DFT results

O-vacancy defect in amorphous InGaZnO4, mean over sites by HSE06 (relaxed in HSE06) (remark: a learned potential made the glass; not checked against measurements) → lowest one-hop vacancy diffusion barrier, q = +2 0.66 eV